* Y-doped GaN (P63mc, 6.25% of Ga sites substituted, 2.7×10²¹ cm⁻³), periodic array of neutral dopants, at the undoped r2SCAN lattice, no spin-orbit coupling: TASK on r2SCAN geometries (remark: not checked against measurements) mean energy of the Y d level in the conduction band (above the valence band edge) 6.57 eV, bottom of the Y d level in the conduction band (above the valence band edge) 5.59 eV, top of the Y d level in the conduction band (above the valence band edge) 7.70 eV, filling of the Y d level in the conduction band 0.0 %, share on Y of the Y d level in the conduction band 36 %